Simulation summary

W7Zr (201) surface (P4/mmm, no. 123)
functional: r²SCAN+rVV10
surface energy σ: 3.8 J/m2

Ru4TaSc3 (101) surface (I4/mmm, no. 139)
functional: r2SCAN
surface energy σ: 2.5 J/m2

NpCuTe2 (111) surface (P2_1/c, no. 14)
functional: r2SCAN
surface energy σ: 0.4 J/m2

Nb3YO9 (10-2) surface (P2_1/m, no. 11)
functional: r2SCAN
surface energy σ: 0.9 J/m2

Ti4YCa3O12 (12-1) surface (Pm, no. 6)
functional: r²SCAN+rVV10
surface energy σ: 1.6 J/m2

CoAsS (Pca21), (001) surface, no spin
functional: r²SCAN+rVV10
remark: may be polar
surface energy σ: 1.5 J/m2

In3La (111) surface (Pm-3m, no. 221)
functional: r2SCAN
surface energy σ: 0.7 J/m2

ScNb2B6 (P6/mmm), (20-21) surface
functional: r2SCAN
surface energy σ: 2.9 J/m2

Sc5N4 (310) surface (I4/m, no. 87)
functional: r2SCAN
surface energy σ: 1.4 J/m2

Co5Mg2B4 (110) surface (Pbam, no. 55)
functional: r2SCAN
surface energy σ: 2.0 J/m2

LaMg4O(BO3)3 (Cm), (010) surface
functional: r2SCAN
surface energy σ: 1.8 J/m2

SnAlMo3Nb3 (10-14) surface (R3, no. 146)
functional: r2SCAN
surface energy σ: 2.5 J/m2